formula, system, functional, remark, work function of the uncoated surface [eV]
adsorbate-free Pt(111) surface, "ordered monolayer of the amine C6H7N (R-NH2 → RNH2*, R = phenyl), 4.28 molecules per nm², 2 per cell", rev-vdW-DF2, not checked against measurements, 5.99
"bare CoSi2(111), ending in a Si-Co-Si trilayer", "ordered monolayer of the phosphonic acid C12H27O3P (R-PO(OH)2 → RPO3H* + ½ H2, R = dodecyl), 4.1 molecules per nm², 2 per cell", BEEF-vdW on rev-vdW-DF2 geometries, not checked against measurements, 5.37
bare Cu(110), "ordered monolayer of the amine C18H39N (R-NH2 → RNH2*, R = octadecyl), 5.58 molecules per nm², 1 per cell", BEEF-vdW on rev-vdW-DF2 geometries, not checked against measurements, 4.65
bare Al(111), "ordered monolayer of the thiol C12H23F3S (R-SH → RS* + ½ H2, R = 12,12,12-trifluorododecyl), 3.63 molecules per nm², 1 per cell", rev-vdW-DF2, not checked against measurements, 4.27
bare Rh(111), "ordered monolayer of the carboxylic acid C8H8O2 (R-COOH → RCOO* + ½ H2, R = benzyl), 4.6 molecules per nm², 2 per cell", optB88-vdW on rev-vdW-DF2 geometries, not checked against measurements; noisy by about 0.05 eV, 5.46
bare Ta(110), "ordered monolayer of the carboxylic acid C7H5F9O2 (R-COOH → RCOO* + ½ H2, R = 1H,1H,2H,2H-perfluorohexyl), 3.26 molecules per nm², 1 per cell", rev-vdW-DF2, not checked against measurements, 4.99
adsorbate-free Ir(111) surface, "ordered monolayer of the phosphonic acid C11H25O3P (R-PO(OH)2 → RPO3H* + ½ H2, R = undecyl), 3.93 molecules per nm², 1 per cell", r²SCAN+rVV10 on rev-vdW-DF2 geometries, not checked against measurements, 5.63
bare Ag(111), "ordered monolayer of the carboxylic acid C12H25NO2 (R-COOH → RCOO* + ½ H2, R = 11-aminoundecyl), 3.97 molecules per nm², 2 per cell", optB88-vdW on rev-vdW-DF2 geometries, not checked against measurements; noisy by about 0.05 eV, 4.79
pristine RuO₂(110), "ordered monolayer of the phosphonic acid C6H7O3P (R-PO(OH)2 → RPO3H* + H*, R = phenyl, H* on a surface anion), 5.1 molecules per nm², 2 per cell", rev-vdW-DF2, not checked against measurements; r2SCAN+rVV10's magnetism here may be an artefact, 5.68
adsorbate-free Ni(111) surface, "ordered monolayer of the phosphonic acid C12H24F3O3P (R-PO(OH)2 → RPO3H* + ½ H2, R = 12,12,12-trifluorododecyl), 3.85 molecules per nm², 1 per cell", optB88-vdW on rev-vdW-DF2 geometries, not checked against measurements; noisy by about 0.05 eV, 5.39
theta-TaN(0001) terminated by Ta, "ordered monolayer of the thiol C4H10S (R-SH → RS* + ½ H2, R = butyl), 3.84 molecules per nm², 2 per cell", BEEF-vdW on rev-vdW-DF2 geometries, not checked against measurements, 5.25
adsorbate-free Mo(110) surface, "ordered monolayer of the carboxylic acid C12H25NO2 (R-COOH → RCOO* + ½ H2, R = 11-aminoundecyl), 4.77 molecules per nm², 1 per cell", r²SCAN+rVV10 on rev-vdW-DF2 geometries, not checked against measurements, 4.76